| Crystal | Symmetry | Functional | Remark | Enthalpy of formation [eV atom⁻¹] |
|---|---|---|---|---|
| LuNbO4 | Cmmm | LDA | doubtful: it includes the strain energy of another functional's geometry | -3.38 |